First-principles data

1. layered hexagonal (held flat) AlN with Zn on 8.33% of the cation sites and Ta on 4.17% of the cation sites, stress-free, one quasi-random Al42Zn4Ta2N48 cell: LDA (remark: not checked against measurements) total energy difference with respect to the wurtzite phase 175.5 meV per formula unit
2. Ga-doped rocksalt Al$_{0.67}$Sc$_{0.33}$N with 8.33% of the cation sites substituted, 0 GPa, Al$_{28}$Sc$_{16}$Ga$_{4}$N$_{48}$ quasirandom supercell, single configuration: r²SCAN (remark: the same calculation in r2SCAN+rVV10 missed its lab check) total energy difference with respect to the wurtzite phase 187.0 meV per formula unit